La atom inserted into amorphous SiBCN containing 8% H, q = +3 e, Fermi level in mid-gap, arithmetic mean over the global-minimum sites of the cells by HSE06 on r2SCAN geometries (remark: not checked against measurements; the glass is a bond-switching model; the guest binds to a flaw of the glass in some cells; the glass settled further in some cells; this method may prefer other sites) → solution energy with a gas-phase La atom as reference -6.09 eV
TaSi2 (tantalum disilicide) (space group P6_222), W replacing Si, element-rich limits at μi = μi(pure element) or where a vacancy formation energy reaches zero, other compounds neglected by optB86b-vdW on r2SCAN geometries (remark: not checked against measurements) → E_sol(W), Ta-rich, μ_W = E_bulk(W) 1.81 eV, E_sol(W), Si-rich, μ_W = E_bulk(W) 2.49 eV
AlN2Ti (space group I4_1/amd), Ag interstitial, ordered alloy by DFT (r2SCAN) (remark: not checked against measurements) → impurity formation energy of Ag with μ_Ag = E_bulk(Ag) 12.06 eV
one Cu interstitial in organosilicate glass (SiCOH) with one CH3 per Si, q = +2 e, Fermi level in mid-gap, arithmetic mean over the global-minimum sites of the cells by HSE06 on r2SCAN geometries (remark: not checked against measurements; the glass is a bond-switching model) → solution energy with a gas-phase Cu atom as reference 1.96 eV